First-principles data

formula; symmetry; theory; log moment slope with log volume; hydrostatic bulk modulus [GPa]
Ni2PdPt3; P4/mmm; DFT-r2SCAN; 0.54; 230
MnSbSe4; C2/m; r2SCAN+rVV10; 0.47; 30.0